Calculated properties

Task: estimate the r2SCAN+rVV10 result for CRu3Th in Pm-3m.
Answer: density 12.29 g/cm³, energy above competing phases -47 meV/atom, cohesive energy 7.14 eV/atom and states at Fermi level 0.37 per eV per atom

Q: What does r2SCAN+rVV10 give for Cu2LiTaTe4 in P-42m?
A: The shear modulus is 13 GPa and the Young's modulus is 32 GPa.

Task: estimate the r2SCAN result for CNTi2 in R-3m.
Answer: spread of the superconducting gap over the Fermi surface in r2SCAN, with any correction for spin-orbit coupling 56 %, London penetration depth without defects in r2SCAN, with any correction for spin-orbit coupling 38 nm, coherence length without defects in r2SCAN, with any correction for spin-orbit coupling 320 nm, product of λ and the phonons' mean square energy in r2SCAN, with any correction for spin-orbit coupling 1208 meV², logarithmic mean energy of the phonons that couple in r2SCAN, with any correction for spin-orbit coupling 42.9 meV and thermodynamic critical field at 0 K 21 mT

Task: estimate the r2SCAN result for BrH2PrS2 in P21/m.
Answer: density 3.94 g/cm³ and energy above competing phases -21 meV/atom

Q: What does r2SCAN+U give for molybdenum trioxide in Pmc21?
A: The density is 4.39 g/cm³ and the energy above competing phases is 15 meV/atom.
Measurements on MoO3 (Pnma) find a density of 4.7 g/cm³ (298 K).

Q: What does r2SCAN give for Ga2HfIrLi2NbPt in R3m?
A: The magnetic moment is 0.0 μB/atom.

Task: estimate the r2SCAN+rVV10 result for Cl9Er2Rb3 in P-3m1 (remark: 4f levels left out).
Answer: computed band gap 5.1 eV

Q: What does HSE06 give for MgS5Zn4 in P3m1?
A: The computed band gap is 3.5 eV.

Q: What does a constant relaxation time in r2SCAN with spin-orbit coupling give for pyrite-type platinum diphosphide in Pa-3 (temperature: 600, doping: 21)?
A: The Seebeck coefficient with 10²¹ electrons per cm³ at 600 K from the bands alone is -170 μV/K and the Seebeck coefficient with 10²¹ holes per cm³ at 600 K from the bands alone is 81 μV/K.

Task: estimate the r2SCAN, quasi-harmonic to first order result for HgMgO2 in R-3m.
Answer: mean linear thermal expansion at 300 K by r2SCAN 10.9 10⁻⁶/K, mean linear thermal expansion from 300 to 1000 K by r2SCAN 12.6 10⁻⁶/K, mean Grüneisen parameter at 300 K by r2SCAN 1.24 and thermal pressure coefficient at 300 K by r2SCAN 3.05 MPa/K

Q: What does r2SCAN+rVV10 give for Cs2GeHgTe4 in C2/c?
A: The density is 5.27 g/cm³, the energy above competing phases is 4 meV/atom and the cohesive energy is 2.71 eV/atom.

Task: estimate the r2SCAN result for MgN4Ti2W in P63/mmc.
Answer: width of the hyperbolic range of photon energy 0.00 eV, chroma C* 9, lightness L* 58, redness a* 9, yellowness b* 1 and least plasma energy over polarisations 0.80 eV

Task: estimate the HSE06+D3 result for As2Cl2Zn in R-3m.
Answer: formation energy -0.8 eV/atom

Task: estimate the r2SCAN+rVV10 result for a (310)-oriented CaCu2Sn2Te4 surface in I-4m2.
Answer: surface energy 0.5 J/m2

Q: What does r2SCAN give for Ag9Zn2Si2 in I-43m?
A: The mean linear thermal expansion at 300 K in the full quasi-harmonic approximation by r2SCAN is 27.5 10⁻⁶/K, the share of the positive part of the expansion at 300 K that modes with a negative Grüneisen parameter cancel, by r2SCAN is 0.00 % and the mismatch between 21 × 10⁻⁶/K and the mean linear thermal expansion at 300 K by r2SCAN is 1.5 10⁻⁶/K.

Q: What does r2SCAN+U give for HfVO3 in Cmcm?
A: The density is 8.17 g/cm³ and the energy above competing phases is 7 meV/atom.

Task: estimate the strained cells' stresses (r2SCAN) result for Mo4O15Y2 in P21/c.
Answer: longitudinal modulus, as AMSET was given it 85 GPa

Q: What does r2SCAN+D4 give for AgTe2 in P-3m1?
A: The magnetic moment is 0.0 μB/atom.

Q: What does r2SCAN give for AlF4Ga in Cc?
A: The formation energy is -3.1 eV/atom.

Q: What does at 0 K, r2SCAN give for NaO14Si4TaW in Pc?
A: The largest clamped Pockels coefficient r is 16.79 pm/V, the clamped n³r in the best direction is 91.6 pm/V and the largest clamped n³r over the permittivity along the field is 9.99 pm/V.

Task: estimate the G0W0@r2SCAN result for Sc3IrO6 in R-3.
Answer: computed excess of the least direct gap over the band gap by G0W0, before the exciton 0.00 eV

Task: estimate the r2SCAN+D4 result for YbB in Cmcm.
Answer: density 8.62 g/cm³, energy above competing phases 32 meV/atom and states at Fermi level 0.85 per eV per atom

Task: estimate the r2SCAN result for Mn2PN3 in Cmc21.
Answer: formation energy -0.7 eV/atom

Q: What does DD-RSH-CAM give for bixbyite alumina in Ia-3?
A: The computed excess of the least direct gap over the band gap by DD-RSH-CAM is 0.03 eV.